Computed values

We ran DFT (PBEsol) on Cs2Li3At5 (space group C2/m) (+1.2% biaxial strain in the (100) plane) and found that its energy relative to the unstrained structure is 0.484 meV per atom and its half-trace of the in-plane stress tensor (compression negative) is 0.160 GPa.
When VCrPt4 (space group Pmmm) (+3% uniaxial strain along [010], other dimensions held) is calculated with SevenNet-l3i5 (machine-learned potential), the energy relative to the unstrained structure is 8.967 meV per atom and the uniaxial tensile stress (negative in compression) is 6.268 GPa.
When CdHg2ZnTeS3 (space group Amm2) (+6.75% shear strain between [010] and [001]) is calculated with GAM, the energy relative to the unstrained structure is 10.26 meV per atom and the τ_shear is 1.690 GPa.
We ran MACE-MPA-0 (machine-learned potential) on infinite-layer SrCuO2 (space group P4/mmm) (+1.2% uniaxial strain along [110]) and found that its energy relative to the unstrained structure is 1.472 meV per atom and its uniaxial tensile stress (negative in compression) is 2.883 GPa.
When LaYTa2O8 (lanthanum yttrium tantalum oxide) (space group P2) (+1.2% biaxial strain in the (001) plane) is calculated with DFT (r2SCAN), the energy relative to the unstrained structure is 2.695 meV per atom and the half-trace of the in-plane stress tensor (compression negative) is 2.696 GPa.
We ran DFT (r2SCAN) on Si7C (space group Pmm2) (+2.4% uniaxial strain along [010]) and found that its energy relative to the unstrained structure is 6.046 meV per atom and its uniaxial tensile stress (negative in compression) is 4.510 GPa.
We ran r2SCAN+rVV10 on InGaBP3 (space group P63mc) (-3% biaxial strain in the (0001) plane) and found that its energy relative to the unstrained structure is 21.23 meV per atom and its half-trace of the in-plane stress tensor (compression negative) is -6.295 GPa.
We ran DFT (r2SCAN) on Cs2ZnF5 (space group P4/mmm) (-2% biaxial strain in the (001) plane) and found that its energy relative to the unstrained structure is 1.428 meV per atom and its half-trace of the in-plane stress tensor (compression negative) is -0.618 GPa.
When gamma′-Co4N (-1.5% biaxial strain in the (111) plane) is calculated with SevenNet-0 (machine-learned potential), the energy relative to the unstrained structure is 4.483 meV per atom and the half-trace of the in-plane stress tensor (compression negative) is -4.770 GPa.
We ran optPBE-vdW on MgZnSe2 (magnesium zinc selenide) (space group R3m) (-3% biaxial strain in the (0001) plane) and found that its energy relative to the unstrained structure is 14.70 meV per atom and its half-trace of the in-plane stress tensor (compression negative) is -3.134 GPa.
When Hf3Ge3N8 (space group R-3m) (+3% biaxial strain in the (11-20) plane) is calculated with DFT (PBEsol), the energy relative to the unstrained structure is 24.43 meV per atom and the half-trace of the in-plane stress tensor (compression negative) is 10.97 GPa.
We ran MACE-MPA-0 (machine-learned potential) on Hf4TaW3Si4 (hafnium tantalum tungsten silicide) (space group I-42m) (-0.75% biaxial strain in the (001) plane) and found that its energy relative to the unstrained structure is 2.502 meV per atom and its half-trace of the in-plane stress tensor (compression negative) is -3.132 GPa.